According to r2SCAN+rVV10, Cd₂Ge₂AsP₃ (C2) has a bulk modulus of 73 GPa.
At the r2SCAN+U level, K3NaFe2O8 (P-3m1) shows a bulk modulus of 35 GPa.